Fe5Pb (P-3m1)
functional: SCAN
net spin moment: 2.24 μB per atom

Hf3VFe4 (P4/mmm)
functional: WC
net spin moment: 0.12 μB per atom

FePSe4 (C2/m)
functional: r²SCAN-L
net spin moment: 0.17 μB per atom

CaFeSn (P4/nmm)
functional: GGA-PBEsol
net spin moment: 0.79 μB per atom

Ag2FeCuSb2O8 (P-4)
functional: GGA-PBEsol
net spin moment: 0.36 μB per atom

Nb3Co8Pt (P3m1), under 12 GPa
functional: r²SCAN
net spin moment: 1.03 μB per atom

CrMg6 (Fm-3m)
functional: r²SCAN
remark: not the ground state
net spin moment: 0.52 μB per atom

Mn3STe2 (P3m1)
functional: r²SCAN
net spin moment: 2.49 μB per atom

Y2CoIr2Au (C2/m)
functional: HSE
net spin moment: 0.35 μB per atom

Ca2MnZnO2SeS (P3m1)
functional: HSE
net spin moment: 0.62 μB per atom

BaV3O8 (P21/m)
functional: HSE
net spin moment: 0.08 μB per atom

Tl2FeSe2 (Ibam)
functional: GGA-PBEsol
remark: not the ground state; doubtful: it relaxed to a cell whose proportions differ from the given one's by over 8%
net spin moment: 0.70 μB per atom

RbMgCrF6 (P312)
functional: r²SCAN
net spin moment: 0.33 μB per atom

tetragonal copper nitroprusside (FeCuC5N6O)
functional: PBEsol+SOC
net spin moment: 0.07 μB per atom

cubic perovskite BaVO3, -3% uniaxial deformation along [111]
functional: LAK
remark: doubtful
net spin moment: 0.20 μB per atom

Li2BaCrO4 (I-42m), AFM ↑↓↑↓
functional: GGA-PBEsol
net spin moment: 0.00 μB per atom